magnesium silicon nitride (space group P3m1, no. 156) by LDA → formation energy per atom -1.1 eV per atom
Zr2WMoS8 (space group Pm, no. 6) by PBE+D3(BJ) → formation energy per atom -1.1 eV per atom
silver aluminate (space group P3m1, no. 156) by GGA-PBEsol → formation energy per atom -1.6 eV per atom
Si4C (space group Imma, no. 74) by LDA → formation energy per atom 0.5 eV per atom
HgMg3S2Se2 (space group Cmm2) by r²SCAN+D3(BJ) → formation energy per atom -1.2 eV per atom
Mg2SSe (space group P3m1, no. 156) by LDA → formation energy per atom -1.4 eV per atom
WGa3 (space group I4/mmm, no. 139) by GGA-PBEsol → formation energy per atom 0.1 eV per atom
TiNiSi4 (space group P2/c, no. 13) by GGA-PBE (remark: doubtful: it includes the strain energy of another functional's geometry) → formation energy per atom -0.3 eV per atom
SnReS4 (space group P3m1, no. 156) by rev-vdW-DF2 → formation energy per atom -0.3 eV per atom
SnGe2Sb2Se6 (space group R3m, no. 160) by rSCAN (remark: doubtful: it includes the strain energy of another functional's geometry) → formation energy per atom -0.2 eV per atom
Pt5CoSi2Ge (space group Pm) by GGA-PBEsol → formation energy per atom -0.5 eV per atom
Li2CoGe2O6 (space group Fdd2, no. 43) by PBE+U → formation energy per atom -2.1 eV per atom
Cd3HgS4 (space group Pm, no. 6) by GGA-PBEsol → formation energy per atom -0.5 eV per atom
CuCo2AlO4 (space group C2/m, no. 12) by GGA-PBEsol (remark: doubtful: it includes the strain energy of another functional's geometry) → formation energy per atom -1.1 eV per atom
PbMgSSe (space group Pmm2, no. 25) by MS2 (remark: doubtful: it includes the strain energy of another functional's geometry) → formation energy per atom -0.8 eV per atom
CdInAlO4, 2D form by TPSS (remark: doubtful: it includes the strain energy of another functional's geometry) → formation energy per atom -1.7 eV per atom
Al4N3P (space group P3m1, no. 156) by PET-MAD-S 1.6 (machine-learned potential) (remark: doubtful: it includes the strain energy of another functional's geometry) → formation energy per atom -0.8 eV per atom
Pb4SSe3 (space group Pmmm, no. 47) by GGA-PBE (remark: doubtful: it includes the strain energy of another functional's geometry) → formation energy per atom -0.6 eV per atom
Nb4Sb2O (space group P-6m2, no. 187) by GGA-PBEsol → formation energy per atom -0.5 eV per atom
GeNbCSn (space group R3m, no. 160) by MACE-MPA-0 (machine-learned potential) (remark: doubtful: it includes the strain energy of another functional's geometry) → formation energy per atom 0.3 eV per atom
AgCaLaTeO6 (space group F-43m, no. 216) by r²SCAN → formation energy per atom -1.9 eV per atom
CoCu (space group Cmmm, no. 65) by GGA-PBE → formation energy per atom 0.2 eV per atom
HfZrGe2Se8 (space group C222, no. 21) by SevenNet-0 (machine-learned potential) (remark: doubtful: it relaxed to a cell whose proportions differ from the given one's by over 8%) → formation energy per atom -0.6 eV per atom
Fe2Hg3Sn2 (space group Pnma, no. 62) by GGA-PBE → formation energy per atom 0.3 eV per atom
ZrSi2O6 (space group C222, no. 21) by SCAN (remark: doubtful: it includes the strain energy of another functional's geometry) → formation energy per atom -3.2 eV per atom
GaAlN2 (space group Cm, no. 8), Cm order with 56% unlike pairs by r²SCAN (remark: doubtful: it includes the strain energy of another functional's geometry) → formation energy per atom -1.1 eV per atom
ReWS3Te (space group P3m1, no. 156) by rev-vdW-DF2 → formation energy per atom -0.4 eV per atom
Mg2PtLi (space group P63/mmc, no. 194) by GGA-PBEsol → formation energy per atom -0.5 eV per atom
MgHfInC (space group P-6m2) by SevenNet-l3i5 (machine-learned potential) → formation energy per atom -0.3 eV per atom
HfPt2NiSi4 (space group Pm, no. 6) by LAK (remark: doubtful: it includes the strain energy of another functional's geometry) → formation energy per atom -0.4 eV per atom
CaF2-type cobalt disilicide by SCAN (remark: doubtful: it includes the strain energy of another functional's geometry) → formation energy per atom -0.4 eV per atom [experiment: formation enthalpy = -24.6 kcal/mol, or -0.356 eV/atom (298 K)]
Si3C2Ge (space group P3m1, no. 156) by GGA-PBE → formation energy per atom 0.1 eV per atom